Computed values

amorphous SiO2 with 4.1 OH/nm², reaction [C2H3O2]* + Ru(PhEt)(Et-chd) → [C2H3O2]Ru(PhEt)* + Et-chd (Ru(PhEt)(Et-chd) = (1-ethyl-1,4-cyclohexadiene)(ethylbenzene)ruthenium) at a full inhibitor layer of acetic acid (bound by AcOH + OH* → C2H3O2* + H2O; 3.4 per nm²), 1.45 nm² slab cell, gas phase at 10 Pa by transition-state theory on rev-vdW-DF2//r2SCAN+rVV10 (remark: not checked against measurements; from a constrained structure, not a true saddle; one patch of a glass that a learned potential made; the products lie above the transition state; the slab has a lower form; with estimated vibrations) => log10(net TOF / s⁻¹) at 150 °C, without competing reactions -23.2, log10(net TOF / s⁻¹) at 250 °C, without competing reactions -19.1, log10(net TOF / s⁻¹) at 350 °C, without competing reactions -16.3
cubic Cu (copper) (space group Fm-3m), F_Cu + N_i defect complex, 108-site cell, 3.21 Å separation, no common host neighbours, N with 6 Cu neighbours by RPBE on rescaled r2SCAN geometries (remark: not checked against measurements) => pair binding energy (positive when binding is favorable) 0.247 eV
added Ag atom in a-MoN, relaxation started from the biggest holes in the network, averaged over sites by RPBE on r2SCAN geometries (remark: not checked against measurements; a learned potential made the glass) => E_sol vs. bulk Ag 2.32 eV
bare W(110), surface W atom (bonded to H and 10 W; level with the adsorbate-free surface's top heavy atom) beside intact adsorbed acetone, coverage 0.88 per nm² by RPBE ΔSCF on r2SCAN+rVV10 geometries (remark: its lab check passed, but had no case like this) => W 4f7/2 BE (vs. E_F, one-point calibration to experiment) 31.17 eV, W 4f7/2 CLS relative to the substrate component -0.23 eV
two-Si-backed N dangling-bond trap near Si3N4 on polar-face Al0.25Ga0.75N, 3.3 Å into the amorphous Si3N4 from interface 2, the N face, (000-1), of Al0.25Ga0.75N against Si3N4, total charge 0, reaction: N• + H2 → N-H + H by r2SCAN+rVV10 (remark: one path at one site in one model; the released atom ends up bonded, not free; more than one step, with one saddle converged; not checked against measurements) => apparent activation energy relative to the separated neutral dangling bond and gas-phase H2 0.85 eV
amorphous In-Ga-Zn-O (In:Ga:Zn = 3:1:2), O atom (bonded to 2 In and 1 Zn; 3.09 Å from the defect) at an O vacancy holding two H (charge +2; as one H on metal and a hydroxyl; the missing O was bonded to 4 In; nearest metals In at 2.0 Å, In at 2.2 Å, In at 2.3 Å, In at 2.5 Å and Ga at 3.5 Å) by HSE06 on r2SCAN geometries (remark: such values missed their lab check; a learned potential made the glass; includes a lasting rearrangement of the glass) => electric quadrupole coupling constant C_Q of the O-17 nucleus 5.54 MHz
amorphous In-Zn oxide (In:Zn = 5:1), H on metal at an O vacancy holding one H (charge +1) by LAK on r2SCAN geometries (remark: such values missed their lab check, which had only other elements; a learned potential made the glass) => site-averaged ²H NMR quadrupolar coupling magnitude C_Q (6 sites) 0.053 MHz, ²H quadrupole coupling e²qQ/h (C_Q), smallest magnitude among 6 sites 0.041 MHz, largest ²H NMR quadrupolar coupling magnitude C_Q in a set of 6 sites 0.081 MHz, 1σ dispersion in the magnitude of C_Q (e²qQ/h) for ²H over 6 sites 0.014 MHz
gas-phase dissociative ionization e⁻ + Ga(SMe)3 → Ga(SMe)2 + SMe⁺ + 2 e⁻ by B2GP-PLYP-D3(BJ)//ωB97X-D3(BJ) (remark: not checked against measurements) => 0 K thermochemical threshold energy 12.48 eV
cubic C (carbon) (space group Fd-3m), substitutional platinum dopant, q = -1, 2S = 3, no scattering by free electrons or holes by PBEsol (partly with r2SCAN force constants) + T-matrix and Boltzmann transport (remark: the same calculation in r2SCAN missed its lab check on dopants that give free carriers; leaves out scattering by the defect's spin or reorientation; from a small supercell, whose images affect the defect strongly) => defect density required to reduce the lattice thermal conductivity by 10% at 300 K 1.3e+18 per cm³, defect density required to reduce the lattice thermal conductivity by 50% at 300 K 1.8e+19 per cm³
one P atom on free-standing monolayer h-BN with a single B vacancy by transition-state theory on rev-vdW-DF2 on r2SCAN+rVV10 geometries (remark: not checked against measurements; only between two bound sites, not for getting free; leaving the opening costs more; rough, by a factor of ten or more; no tunnelling) => log10 of the hopping rate in 1/s over the barrier through the sheet, from the landing position at 25 °C -59.6, log10 of the hopping rate in 1/s over the barrier through the sheet, from the landing position at 400 °C -19.2
Hf0.5Zr0.5O2 in the antipolar Pbca structure with a cation-site Ce doping level of 25%, zero external stress, random alloy modelled by one Hf12Zr12Ce8O64 SQS by r2SCAN+rVV10 => effective number of nearest neighbors of Ce 6.8, mean bond distance of Ce to its bonded neighbours 2.276 Å, effective number of nearest neighbors of Hf 6.8, mean bond distance of Hf to its bonded neighbours 2.143 Å, effective number of nearest neighbors of Zr 6.8, mean bond distance of Zr to its bonded neighbours 2.158 Å
amorphous In-Ga-Zn oxide (In:Ga:Zn = 1:2:1), Ga atom (bonded to 4 O; 3.47 Å from the defect) at interstitial H (charge +1; as a hydroxyl; nearest metals Ga at 2.4 Å, Zn at 2.7 Å, In at 2.7 Å, Ga at 2.8 Å and In at 3.0 Å) by HSE06 on r2SCAN geometries (remark: such values missed their lab check; a learned potential made the glass) => ⁷¹Ga quadrupole coupling constant (C_Q) 11.6 MHz
gas-phase reaction Cr(guan)3 → Cr(guan)2 + guan, guan: N,N'-diisopropyl-2-dimethylamidoguanidinato by PBE0-D3(BJ) => d(Cr-N) to the leaving ligand in the reactant 2.075 Å, summed Wiberg-Mayer bond order to the departing ligand 0.81, sum of Bader atomic charges over the leaving ligand in the reactant -0.59 e, D_e (frozen fragment geometries) 449 kJ/mol
AlCl3 on Al-terminated Al3Ti(110) by r2SCAN+rVV10//rev-vdW-DF2 (remark: the same calculation in rev-vdW-DF2 missed its lab check) => chemisorption or physisorption energy (negative if bound) -2.14 eV, reaction energy of formation from solid aluminum, gaseous HCl and gaseous H2 -5.27 eV
the reaction MoF6(g) + 3/4 Si2H6(g) → Mo(s) + 3/2 SiF4(g) + 9/4 H2(g) by rev-vdW-DF2 (remark: this method missed its lab check, putting depositions too far uphill) => reaction energy without zero-point or thermal corrections -6.37 eV, reaction free energy at 200 °C with each gas at 1 bar -7.41 eV, reaction free energy at 300 °C with each gas at 1 bar -7.61 eV, reaction free energy at 400 °C with each gas at 1 bar -7.81 eV
clean (-111) surface of monoclinic HfO2, ordered monolayer of the thiol C7H8S (R-SH → RS* + H*, R = benzyl, H* on a surface anion), coverage 4.58 molecules nm⁻², 2 per surface cell by rev-vdW-DF2 (remark: not checked against measurements; protons moved, so the layer isn't quite the equation's product) => monolayer formation energy per molecule from the uncoated substrate and the vapor (negative values favorable) -1.54 eV, monolayer formation energy per unit area from the uncoated surface and the gas (negative if favourable) -7.0 eV/nm²
gas-phase reaction BiMe2(NEt2) → BiMe2 + NEt2 by a collision-limit estimate on PBE0-D3(BJ) (remark: not checked against measurements) => log10 of an upper bound on the high-pressure rate constant in s⁻¹ at 200 °C 1.6, log10 of an upper bound on the high-pressure rate constant in s⁻¹ at 300 °C 4.7, log10 of an upper bound on the high-pressure rate constant in s⁻¹ at 400 °C 6.8
gas-phase dissociative electron attachment e⁻ + GeMe2Cl → GeMeCl⁻ + CH3 by CCSD(T)//ωB97X-D3(BJ) (remark: not checked against measurements) => 0 K thermochemical threshold energy 0.69 eV
SiF2(OH) → SiF(OH) + F (gas phase) by B2GP-PLYP-D3(BJ)//ωB97X-D3(BJ) (remark: not checked against measurements) => BDE at 0 K 4.52 eV
gas-phase dissociation Rh(Me-amd)(cod) → Rh(Me-amd) + cod, Me-amd: N,N'-dimethylacetamidinato, cod: 1,5-cyclooctadiene by PBE0-D3(BJ)//ωB97X-D3(BJ) (remark: not checked against measurements; a ground state's spin is unsure) => BDE at 0 K 3.81 eV
Ta3Ge (space group I-4), r2SCAN structure by LAK => areal ballistic conductance for transport normal to the (001) plane 0.199 ×10¹⁵ S/m², areal ballistic conductance for transport normal to the (100) plane 0.232 ×10¹⁵ S/m², areal ballistic conductance for transport normal to the (110) plane 0.232 ×10¹⁵ S/m², areal ballistic conductance for transport normal to the (101) plane 0.208 ×10¹⁵ S/m², areal ballistic conductance for transport normal to the (111) plane 0.214 ×10¹⁵ S/m²
low-density amorphous InGaZnO4 (5.53 g/cm³), O atom (bonded to 4 In; 3.79 Å from the defect) at interstitial H (charge +1; as a hydroxyl; nearest metals In at 2.6 Å, Zn at 2.7 Å, In at 2.8 Å, Ga at 3.0 Å and In at 3.1 Å) by r2SCAN (remark: such values missed their lab check; a learned potential made the glass) => electric quadrupole coupling constant C_Q of the O-17 nucleus 1.61 MHz, η (EFG) 0.73
transfer of one bromine atom from adsorbed MoO2(NH2)Br2 to the Mo/N-terminated β-Mo2N(001) surface to leave adsorbed MoO2(NH2)Br by rev-vdW-DF2 (remark: this method puts whole depositions too far uphill) => reaction energy E_rxn, non-interacting separate adsorbates -1.36 eV
loss of Br⁻ from YBr2 on gas-phase electron attachment to leave neutral YBr by PBE0-D3(BJ)//ωB97X-D3(BJ) (remark: not checked against measurements) => 0 K thermochemical threshold energy 1.24 eV